H₆MgSn in P312 by r2SCAN -> hole conductivity effective mass (directional harmonic mean) 0.881 m_0, VRH shear modulus G 27.08 GPa, Hill Young's modulus E_H 64.60 GPa, elastic modulus C11 61.94 GPa, elastic modulus C12 18.76 GPa